Simulation summary

bare CoSi2(111), ending in a Si-Co-Si trilayer, Si atom (bonded to 2 N and 2 C) of intact adsorbed SiMe2(NMe2)2, coverage 0.91 per nm² by r2SCAN ΔSCF on r2SCAN+rVV10 geometries (remark: not checked against measurements) => initial-state part of the Si 2p3/2 shift (relative to Si bonded to 2 N and 2 C in gaseous SiMe2(NMe2)2, after adding the adsorbate-free surface's work function) 3.66 eV